formula  space group  system  theory  remark  result
rutile (titanium dioxide)  -  Co-for-Ti substitution, μ_tot(q = 0) = 1 μB, μ_tot(q = -1) = 2 μB, q = -1 in a metastable atomic configuration  DD-r²SCAN  the same atoms are lower as another defect; a lower electronic state was found; depends on the cell's size; the host also self-traps holes; such values missed their lab check  vertical excitation energy from the VBM to the defect level, initial charge state 0 1.96 eV
ordered Hf0.5Zr0.5O2  Pc  Ta–H complex (Ta(Hf)–H(i)), total spin moment of 0 μB in the -2 charge state and 1 μB in the -3 charge state  DFT (r2SCAN)  such energies were too low in their lab check  vertical electron photoionization energy of the defect in charge state -3 0.83 eV